At the r2SCAN meta-GGA level, V$_3$Ru$_3$Ga$_2$(11$\bar{2}$0) surface (R3m, No. 160) (10.5 Å thick film) shows a mean nearest-neighbour (NN) spacing of 2.483 Å, a slab thickness between the outermost nuclei of 9.243 Å and a shortest interatomic distance of 2.372 Å.

At the r2SCAN+SOC level, a Sn-for-Ga substitution (Sn$_{\mathrm{Ga}}$) in Sr$_2$RhGa (R3m, No. 160) (1/7 substitution) shows a D(E) averaged from about 0.4 eV below to about 0.4 eV above E$_F$ of 0.743 states/eV per atom.

At the r2SCAN meta-GGA level, the (100) surface of Cu8Al3 (C2/m) (4.0 Å film) shows a specific surface energy of 1.88 J m⁻².

According to r2SCAN meta-GGA, a neutral Al-on-Ti antisite (6-fold site) in Hf2Ti3Al2C3 (R-3m) (40-atom cell) has a D(E) averaged from about 0.4 eV below to about 0.4 eV above E$_F$ of 0.291 states/eV per atom.

According to rMS-RPBEl, TaNiCu (P$\bar{6}$m2, No. 187) has a D(E) averaged from about 0.2 eV below to about 0.2 eV above E$_F$ of 0.679 states/eV per atom and an average electron speed at the Fermi level of 4.530 10⁵ m/s.

According to r2SCAN+SOC, Mo3Re2S10 (Cm) (remark: doubtful: the average over energy may be far from the value at the Fermi level itself, and can even change the other way) has a D(E) averaged from about 0.4 eV below to about 0.4 eV above E$_F$ of 0.326 states/eV per atom.

According to PET-OMAD-S (machine-learned potential), chalcopyrite InGaAs$_2$(110) surface (6.2 Å thick film) has a specific surface energy of 0.59 J m⁻².

According to PET-OMat-S (machine-learned potential), a Ga-for-Al substitution (Ga$_{\mathrm{Al}}$) (3-fold site) in Ba$_3$Al$_5$ (P6$_3$/mmc, No. 194) (1/20 substitution) has a substitution energy of -0.39 eV.

At the DFT (PBEsol) level, Ba$_4$SiGe (R$\bar{3}$m, No. 166) shows a lowest ω$_{opt}$(Γ) (< 0 if imaginary) of 46.53 1/cm.

At the HSE06 hybrid DFT level, Sr$_2$TaO$_4$ (I4/mmm, No. 139) (remark: doubtful: it includes the strain energy of another functional's geometry) shows a formation energy per atom of -2.84 eV/atom.

At the HSE06 hybrid DFT level, Nb$_8$V$_2$Mo(100) surface (C2/m, No. 12) (15.1 Å thick film) shows a D(E) averaged from about 0.2 eV below to about 0.2 eV above E$_F$ of 0.994 states/eV per atom.

According to HSE06 hybrid DFT, a S-for-P substitution (S$_{\mathrm{P}}$) (next to 3 B) in InBP$_2$ (R3m, No. 160) (with 6.25% sulfur) (remark: doubtful: the cells may differ in a second way, such as a distortion that only some of them made, so their differences needn't come from the stated change) has a D(E) averaged from about 0.4 eV below to about 0.4 eV above E$_F$ of 0.135 states/eV per atom.